Calculated properties

aqueous conversion of [In(C4H4O5)(H2O)3]⁺ (octahedral, singlet, ligand bound by 1 alcohol OH and 2 carboxyl O, protonated at coordinated alcohol O) to [In(C4H5O5)(OH)(H2O)4]⁺ (octahedral, singlet, ligand bound by 1 carboxyl O, protonated at alcohol O and carboxyl O), balanced by liquid water; ligand, in any protonation state: L-malate; r2SCAN-D4/SMD//B3LYP-D4 with no outer waters (remark: not checked against measurements); standard Gibbs energy change (ΔG°, 25 °C): 18.7 kJ/mol
Ru_6 cluster on the clean RuAl(110) surface, most stable configuration found, no reaction with the surface; r2SCAN+rVV10 (remark: this method missed its lab check; a larger cell may hold a lower, longer shape; the program warned about an electronic state; the slab's magnetism may be an artefact); −E<sub>form</sub> per atom of the adsorbed cluster, relative to isolated adatoms (positive = stable): 0.48 eV; adatom detachment energy (one atom, final state an isolated adatom): 0.58 eV; E<sub>f</sub>/atom, referenced to the bulk metal: 1.10 eV; binding energy per atom relative to free atoms (positive = bound): 5.57 eV; ΔE of fission into supported clusters of size 4 and 2: 0.67 eV; ΔE of fission into supported clusters of size 3 and 3: 1.57 eV
monoclinic O<sub>2</sub>Zr (P2<sub>1</sub>/c, no. 14), S-on-O substitution, charge 0, on the O site with 3 Zr at 2.05 to 2.16 Å, atom: Zr with 6 O at 2.05 to 2.35 Å and 1 S at 2.40 Å, 2.4 Å from the defect; PBEsol ΔSCF on r2SCAN geometries (remark: such values missed their lab check, which had only other elements); Zr 3d binding energy shift with respect to the pristine bulk: -0.34 eV
Mo2N (I41/amd), Ag migration by the vacancy mechanism, on Mo's site, paired with a vacancy of Mo; PBEsol on r2SCAN geometries (remark: the same calculation in r2SCAN missed its lab check; the host's order may not be its lowest; the perfect host can distort, which makes this less sure; may not be converged with the cell's size); diffusion activation energy at constant vacancy concentration: 2.95 eV
neutral Al atom interacting with a neutral Ga atom in vacuum, in the lowest electronic state located; scalar-relativistic r2SCAN; HOMO eigenvalue at an interatomic distance of 1.8 Å: -5.19 eV; HOMO eigenvalue at an interatomic distance of 2 Å: -4.86 eV; HOMO eigenvalue at an interatomic distance of 2.2 Å: -4.58 eV
aqueous conversion of [Fe(C2H2N3)(H2O)5]⁺ (octahedral, quintet, ligand bound by 1 ring N) to [Fe(C2H3N3)(OH)(H2O)3]⁺ (trigonal bipyramidal, quintet, ligand bound by 1 ring N, protonated at ring N), balanced by liquid water; ligand, in any protonation state: 1,2,4-triazole; r2SCAN-D4/SMD//B3LYP-D4 with no outer waters (remark: not checked against measurements); standard Gibbs energy change (ΔG°, 25 °C): 9.6 kJ/mol
an adatom of Li on free-standing monolayer 1T-PtSe2; r2SCAN+rVV10 (remark: not checked against measurements); binding energy of the free neutral atom to the sheet (positive if bound): 2.14 eV
reaction Ti(N(CH3)2)2(NH2)Cl* → Ti(N(CH3)2)2Cl* + NH2* on N/Ti-terminated TiN(100); optB88-vdW//rev-vdW-DF2 (remark: the same calculation in rev-vdW-DF2 missed its lab check); forward activation barrier from the adsorbed reactant: 1.55 eV
amorphous phase of In-Ga-Zn-O with 2:1:2 cation stoichiometry, O atom (bonded to 1 In and 3 Zn at 1.95 to 2.40 Å), no defects, quench #2; LAK on r2SCAN geometries (remark: such values missed their lab check; a learned potential made the glass); C_Q (e²qQ/h) of ¹⁷O: 2.45 MHz
dehydrated a-SiO<sub>2</sub> (1.4 free OH nm⁻², strained and exposed Si), reaction PH3 → PH2* + H* (opening one of the surface's Si-O bonds), lateral cell area: 1.45 nm²; r2SCAN+rVV10 (remark: this method missed its lab check on barriers; one patch of a glass that a learned potential made; the slab has a lower form); activation barrier from the adsorbed state: 0.93 eV; E<sub>TS</sub> − E(separated reactants): 0.27 eV
amorphous InGaZnO4 of low density (4.75 g/cm³), O atom (bonded to 1 Ga and 2 Zn; 3.73 Å from the defect) at interstitial H (charge -1; as a hydroxyl; nearest metals Ga at 2.4 Å, Ga at 2.5 Å, Zn at 2.5 Å, Zn at 3.2 Å and In at 3.4 Å); DFT-r2SCAN (remark: such values missed their lab check; a learned potential made the glass; metals trap two of the electrons, and in HSE06 such forms are almost never as stable as charge +1; includes a lasting rearrangement of the glass); C_Q (e²qQ/h) of ¹⁷O: 5.51 MHz; EFG asymmetry parameter η: 0.18
Al(CH<sub>3</sub>)<sub>3</sub>F* + MoF<sub>5</sub>* → Al(CH<sub>3</sub>)<sub>2</sub>F* + Mo(CH<sub>3</sub>)F<sub>5</sub>* on Mo(321); harmonic transition-state theory on RPBE//rev-vdW-DF2 (remark: the barrier may be far too high, as the path may not begin at the reactant's lowest pose; only an estimate, as no saddle converged); log10 of the reverse rate constant in s⁻¹ at 300 °C, per site at unit coverages: 5.1
TiO<sub>2</sub>:Y (rutile, 2 Y_Ti + 1 V_O in 12 f.u.), lowest-energy arrangement identified, unstressed, P1, a ≤ b in the ideal rutile setting, single-domain constant-strain response at 0 K; DFT (LDA) (remark: the same calculation in r2SCAN+rVV10 missed its lab check; the rutile cell can't hold a distortion that may lower it; a very soft mode makes the permittivity uncertain along one axis; functionals disagree on whether it's polar; the soft mode is very sensitive to the pseudopotentials; the cell is polar, so this may be a frozen ferroelectric's response; undoped rutile TiO2 comes out much too soft); average static dielectric constant: 55.9; static k-value in the a direction: 40.4; static ε<sub>r</sub> along b: 50.3; static dielectric constant along c: 76.9
WOI<sub>2</sub>(ads) on Si-terminated WSi<sub>2</sub>(112), tetragonal phase; detailed balance with unit sticking on RPBE//rev-vdW-DF2 (remark: the same calculation in rev-vdW-DF2 missed its lab check on binding energies; the surface itself rearranges; some starts fell apart, so it may be short-lived); log10 of the rate constant for desorption in s⁻¹ at 200 °C: -11.9; log10 of the rate constant for desorption in s⁻¹ at 300 °C: -6.4; log10 of the rate constant for desorption in s⁻¹ at 400 °C: -2.7
monoclinic HfO<sub>2</sub>, Mo interstitial defect, M<sub>tot</sub> = 0 μ_B at q = 0, M<sub>tot</sub> = 1 μ_B at q = -1, metastable state at q = 0; DD-r2SCAN (remark: a lower electronic state was found; the host also self-traps holes; such values missed their lab check); E<sub>em</sub>^vert (h⁺ capture, initial q = -1): 4.19 eV; vertical absorption energy for exciting a valence band electron to the defect at charge 0: 6.53 eV
amorphous ternary oxide containing indium and gallium in a mole ratio of 2 to 1, Ga atom (bonded to 6 O; 3.63 Å from the defect) at an O vacancy holding one H (charge +1; as H on metal; the missing O was bonded to 2 In and 1 Ga; nearest metals In at 2.0 Å, In at 2.1 Å, Ga at 2.8 Å, In at 3.1 Å and Ga at 3.2 Å); HSE06 on r2SCAN geometries (remark: such values missed their lab check; a learned potential made the glass; includes a lasting rearrangement of the glass); ⁷¹Ga quadrupole coupling C_Q (eQV_zz/h): 24.7 MHz